DFT results

TiMoPt4 (F-43m)
functional: EAM (force field)
remark: without LO-TO splitting
highest phonon wavenumber at q = 0 (without LO–TO splitting): 219 1/cm